Computed values

monoclinic PdNb<sub>2</sub>Se<sub>6</sub> in C2/m, No. 12, arsenic atom occupying a selenium lattice site (As<sub>Se</sub>) (site 2 of 3), substitution level 1/30
functional: rVV10
electronic DOS in a window of about ±0.4 eV centered on the Fermi energy: 0.291 states/eV per atom

AuCu I, tungsten atom occupying a copper lattice site (W<sub>Cu</sub>), substitution level 1/16
functional: LDA
electronic DOS in a window of about ±0.4 eV centered on the Fermi energy: 0.366 states/eV per atom

monoclinic Cd<sub>2</sub>Pb<sub>2</sub>P<sub>3</sub>Sb in C2, No. 5
functional: PBEsol
electronic DOS in a window of about ±0.4 eV centered on the Fermi energy: 0.117 states/eV per atom

triclinic Zr<sub>6</sub>B<sub>2</sub>CS<sub>3</sub> in P-1, No. 2, neutral sulfur vacancy (V<sub>S</sub>) (site 1 of 2), 36 atoms per supercell
functional: r2SCAN
electronic DOS in a window of about ±0.4 eV centered on the Fermi energy: 0.312 states/eV per atom

B2 VRu in Pm-3m, Sn substituting for V, 1 in 16
functional: PBEsol
remark: doubtful
electronic DOS in a window of about ±0.4 eV centered on the Fermi energy: 1.489 states/eV per atom

orthorhombic Hf<sub>3</sub>AlN in Cmcm, No. 63, cadmium atom occupying an aluminum lattice site (Cd<sub>Al</sub>), substitution level 1/6
functional: r2SCAN
electronic DOS in a window of about ±0.4 eV centered on the Fermi energy: 0.474 states/eV per atom

triclinic Hf<sub>3</sub>Sb in P1, No. 1, bismuth atom occupying an antimony lattice site (Bi<sub>Sb</sub>), substitution level 1/8
functional: HSE06
electronic DOS in a window of about ±0.4 eV centered on the Fermi energy: 0.467 states/eV per atom

tetragonal CaRhGe<sub>3</sub> in I4mm, No. 107, cadmium atom occupying a calcium lattice site (Cd<sub>Ca</sub>), substitution level 1/5
functional: HISS
electronic DOS in a window of about ±0.4 eV centered on the Fermi energy: 0.284 states/eV per atom

rhombohedral Cr<sub>5</sub>Al<sub>8</sub> in R3m, No. 160, manganese atom occupying a chromium lattice site (Mn<sub>Cr</sub>) (next to 3 Al and 9 Cr), substitution level 1/10
functional: r2SCAN
remark: doubtful
electronic DOS in a window of about ±0.4 eV centered on the Fermi energy: 0.506 states/eV per atom
spin polarization around the Fermi energy: -26.77 %
total spin moment m<sub>s</sub> of the cell: 6.724 Bohr magnetons
highest spin moment of any atom: 2.420 Bohr magnetons

rhombohedral SnGe in R-3m, No. 166
functional: MS1
electronic DOS in a window of about ±0.4 eV centered on the Fermi energy: 0.115 states/eV per atom

orthorhombic Zr<sub>3</sub>Se<sub>2</sub> in Fmmm, No. 69
functional: PBEsol
electronic DOS in a window of about ±0.4 eV centered on the Fermi energy: 0.580 states/eV per atom

monoclinic NiAu<sub>2</sub>Sn<sub>4</sub> in C2/m, No. 12
functional: SG4
electronic DOS in a window of about ±0.4 eV centered on the Fermi energy: 0.443 states/eV per atom